DFT results

* anatase TiO2, substitutional Au on the Ti site: r2SCAN meta-GGA (remark: this charge state isn't settled) minimum Au–O interatomic distance in charge state +3 1.96 Å, Au dopant offset from the lattice site at q = +3 0.12 Å
* bixbyite Y2O3, Au interstitial: DD-RSH-CAM minimum Au–O interatomic distance in charge state +5 1.99 Å, minimum Au–O interatomic distance in charge state +4 2.01 Å, minimum Au–O interatomic distance in charge state +3 2.01 Å, minimum Au–O interatomic distance in charge state +1 2.00 Å
* ZnInGaO4 in R3m, substitutional Au on the Zn site: HSE06 hybrid DFT minimum Au–O interatomic distance in charge state -1 1.96 Å, Au dopant offset from the lattice site at q = -1 0.84 Å
* monoclinic ZrO2, substitutional Au on the Zr site: HSE06 hybrid DFT minimum Au–O interatomic distance in charge state -3 1.98 Å, Au dopant offset from the lattice site at q = -3 1.22 Å
* ordered Hf0.5Zr0.5O2 in P-1, substitutional Au on the Hf site, alloy with ordered site occupancies: DD-RSH-CAM minimum Au–O interatomic distance in charge state +1 1.94 Å, Au dopant offset from the lattice site at q = +1 0.30 Å, minimum Au–O interatomic distance in charge state -1 1.93 Å, Au dopant offset from the lattice site at q = -1 0.81 Å, minimum Au–O interatomic distance in charge state -2 2.05 Å, Au dopant offset from the lattice site at q = -2 0.68 Å
* ZrSiO4 in I41/amd, Au on Si's site: DD-RSH-CAM minimum Au–O interatomic distance in charge state +1 1.84 Å, Au dopant offset from the lattice site at q = +1 0.09 Å, minimum Au–O interatomic distance in charge state 0 1.87 Å, Au dopant offset from the lattice site at q = 0 0.43 Å, minimum Au–O interatomic distance in charge state -1 1.94 Å, Au dopant offset from the lattice site at q = -1 0.00 Å